{"compound": "W(110) at a terrace loading of 0.9 Br/nm²", "system": "etch step *W + *Br → WBr(g) (the W is an adatom, and takes Br from the terrace), simulation cell with a 1.13 nm² cross-section parallel to the surface", "method": "r2SCAN+rVV10", "atomic charge of the reacting Br atom at the transition state from Bader analysis [e]": -0.56}
{"compound": "Cu(100) at a terrace loading of 1.0 Br/nm²", "system": "etch step *CuBr + *Br → CuBr2(g) (the Cu is an adatom, and takes Br from the terrace), simulation cell with a 1.01 nm² cross-section parallel to the surface", "method": "r2SCAN+rVV10", "atomic charge of the reacting Br atom at the transition state from Bader analysis [e]": -0.49}